Simulation summary

zircon-type gadolinium vanadate / r²SCAN / formation energy per atom: -3.3 eV atom⁻¹